Compound  Symmetry  Functional  Remark  Compression modulus [GPa]
W-Fe compound W3Fe  Cmmm, orthorhombic  SevenNet-l3i5 (machine-learned potential)  doubtful: it relaxed to a cell whose proportions differ from the given one's by over 8%  333
ordered MnAs2.5P1.5  P1, triclinic  SevenNet-l3i5 (machine-learned potential)  -  104
LiO2Cl  C2/c  MACE-MPA-0 (machine-learned potential)  -  35
sodium zinc arsenide Na4ZnAs2  R-3m, rhombohedral  PET-MAD-S 1.6 (machine-learned potential)  -  23
Au-Pd compound Au3Pd2  Immm, orthorhombic  PBEsol  -  186
Ca3AsBrCl2  P4/mmm, tetragonal  PET-OMAD-S (machine-learned potential)  -  39
Al2AsPSe6Te2  P1, triclinic  PET-OMat-S (machine-learned potential)  -  14
Ti6Al3CN2  C2/m, monoclinic  PET-OMAD-S (machine-learned potential)  -  131
Li2HgSiS3Te  Cm, monoclinic  PBEsol  -  39
Rb2NbSeCl5  I4mm, tetragonal  optB88-vdW  -  19
ordered Ge0.25Si0.75  P2/m, monoclinic  PET-OMAD-S (machine-learned potential)  -  82
hafnium zirconium iridium arsenide HfZrIr2As2  P-4m2, tetragonal  BEEF-vdW  -  153